Simulation summary

Crystal  System  Theory  Remark  ⟨q$_{Bader}$⟩ of cations in cation layer 1 (surface layer = 1, average of both faces) [e]  ⟨q$_{Bader}$⟩ of cations in cation layer 2 (surface layer = 1, average of both faces) [e]  ⟨q$_{Bader}$⟩ of cations in cation layer 3 (surface layer = 1, average of both faces) [e]  ⟨q$_{Bader}$⟩ of cations in cation layer 4 (surface layer = 1, average of both faces) [e]
a free-standing (110) film of 8 cation layers cut from monoclinic (P21/c) HfO2  with 3 × (O replaced by NH) on each face per 38 Å² cell  r2SCAN+rVV10  not checked against measurements  2.50  2.57  2.64  2.65